Simulation summary

r2SCAN+U gives In2GaVO6 (R3) an electrons per atom (filled shells, In 5s) of 0.5, a band centre from the valence band top (filled shells, In 5s) of -6.40 eV, an electrons per atom (filled shells, In 5p) of 0.7, a band centre from the valence band top (filled shells, In 5p) of -4.73 eV, an electrons per atom (filled shells, Ga 4s) of 0.5 and a band centre from the valence band top (filled shells, Ga 4s) of -7.30 eV.

r2SCAN meta-GGA predicts that BaAc2NpN5 (Immm, no. 71) has an electrons per atom (filled shells, Ba 5p) of 5.9, a band centre from the valence band top (filled shells, Ba 5p) of -13.09 eV, an electrons per atom (filled shells, Ac 6d) of 1.4, a band centre from the valence band top (filled shells, Ac 6d) of -2.48 eV, an electrons per atom (filled shells, Ac 5f) of 0.4 and a band centre from the valence band top (filled shells, Ac 5f) of -2.04 eV.

r2SCAN meta-GGA gives Hg3ZrSe2F6 (P-3m1, no. 164) an electrons per atom (filled shells, Hg 5d) of 9.9, a band centre from the valence band top (filled shells, Hg 5d) of -4.66 eV, an electrons per atom (filled shells, Zr 4d) of 1.5, a band centre from the valence band top (filled shells, Zr 4d) of -3.33 eV, an electrons per atom (filled shells, Se 4p) of 4.6 and a band centre from the valence band top (filled shells, Se 4p) of -1.12 eV.

r2SCAN meta-GGA gives Ba2Pt4InAs3 (P-4m2, no. 115) an electrons per atom (filled shells, In 5p) of 2.0, an electrons per atom (filled shells, As 4s) of 1.7, a band centre from the Fermi level (filled shells, As 4s) of -11.43 eV, an electrons per atom (filled shells, As 4p) of 3.7 and a band centre from the Fermi level (filled shells, As 4p) of -4.01 eV.

r2SCAN meta-GGA gives La2TaRh3Ge4 (P-4m2, no. 115) an electrons per atom (filled shells, La 5d) of 2.1, a band centre from the Fermi level (filled shells, La 5d) of -2.65 eV, an electrons per atom (filled shells, La 4f) of 0.2, a band centre from the Fermi level (filled shells, La 4f) of -1.64 eV, an electrons per atom (filled shells, Ta 5d) of 3.9 and a band centre from the Fermi level (filled shells, Ta 5d) of -2.18 eV.

r2SCAN meta-GGA gives Mg2GaBi (P4/mmm) an electrons per atom (filled shells, Bi 6p) of 4.0 and a band centre from the Fermi level (filled shells, Bi 6p) of -3.32 eV.

r2SCAN meta-GGA predicts that Cs2RbGaF6 (Fm-3m, no. 225) has an electrons per atom (filled shells, Ga 4p) of 0.6, a band centre from the valence band top (filled shells, Ga 4p) of -2.35 eV, an electrons per atom (filled shells, F 2p) of 5.7 and a band centre from the valence band top (filled shells, F 2p) of -0.82 eV.

r2SCAN meta-GGA gives Hf2CoAs2 (P6_3/mmc, no. 194) an electrons per atom (filled shells, As 4p) of 3.8 and a band centre from the Fermi level (filled shells, As 4p) of -4.65 eV.

r2SCAN meta-GGA gives Ca2Zn15In2 (R-3m, no. 166) an electrons per atom (filled shells, Zn 3d) of 10, a band centre from the Fermi level (filled shells, Zn 3d) of -7.79 eV, an electrons per atom (filled shells, In 5s) of 1.5, a band centre from the Fermi level (filled shells, In 5s) of -6.19 eV, an electrons per atom (filled shells, In 5p) of 3.4 and a band centre from the Fermi level (filled shells, In 5p) of -3.72 eV.

r2SCAN meta-GGA predicts that Ba2BiScTi2O9 (Cmmm, no. 65) has an electrons per atom (filled shells, Sc 3d) of 1.3, a band centre from the valence band top (filled shells, Sc 3d) of -2.63 eV, an electrons per atom (filled shells, Ti 3d) of 2.0, a band centre from the valence band top (filled shells, Ti 3d) of -3.06 eV, an electrons per atom (filled shells, O 2p) of 5.0 and a band centre from the valence band top (filled shells, O 2p) of -1.97 eV.

r2SCAN meta-GGA gives La6AuZn2 (Fmmm, no. 69) an electrons per atom (filled shells, La 5d) of 2.4, a band centre from the Fermi level (filled shells, La 5d) of -1.30 eV, an electrons per atom (filled shells, La 4f) of 0.1, a band centre from the Fermi level (filled shells, La 4f) of -0.95 eV, an electrons per atom (filled shells, Au 5d) of 9.5 and a band centre from the Fermi level (filled shells, Au 5d) of -4.87 eV.

r2SCAN meta-GGA gives Hf4ON (I41md) an electrons per atom (filled shells, Hf 5d) of 2.8, a band centre from the Fermi level (filled shells, Hf 5d) of -2.40 eV, an electrons per atom (filled shells, O 2p) of 4.8, a band centre from the Fermi level (filled shells, O 2p) of -7.64 eV, an electrons per atom (filled shells, N 2p) of 4.0 and a band centre from the Fermi level (filled shells, N 2p) of -5.55 eV.

r2SCAN meta-GGA gives BaMg2OsH8 (P4_2/mmc, no. 131) an electrons per atom (filled shells, Ba 5p) of 6.0, a band centre from the valence band top (filled shells, Ba 5p) of -12.03 eV, an electrons per atom (filled shells, Os 5d) of 7.6, a band centre from the valence band top (filled shells, Os 5d) of -1.30 eV, an electrons per atom (filled shells, H 1s) of 1.4 and a band centre from the valence band top (filled shells, H 1s) of -3.14 eV.

r2SCAN+rVV10 predicts that C15H15N3O2 (P-1, no. 2) has an electrons per atom (filled shells, C 2p) of 2.7, a band centre from the valence band top (filled shells, C 2p) of -5.56 eV, an electrons per atom (filled shells, H 1s) of 0.6, a band centre from the valence band top (filled shells, H 1s) of -6.24 eV, an electrons per atom (filled shells, O 2p) of 4.7 and a band centre from the valence band top (filled shells, O 2p) of -4.56 eV.

r2SCAN meta-GGA gives Zn3TeS2 (Cc, no. 9) an electrons per atom (filled shells, S 3p) of 5.2 and a band centre from the valence band top (filled shells, S 3p) of -3.12 eV.

r2SCAN meta-GGA gives banalsite (Na2BaAl4Si4O16) (Iba2, no. 45) an electrons per atom (filled shells, Ba 5p) of 5.9, a band centre from the valence band top (filled shells, Ba 5p) of -9.70 eV, an electrons per atom (filled shells, Al 3p) of 0.7, a band centre from the valence band top (filled shells, Al 3p) of -3.33 eV, an electrons per atom (filled shells, Si 3p) of 0.9 and a band centre from the valence band top (filled shells, Si 3p) of -3.78 eV.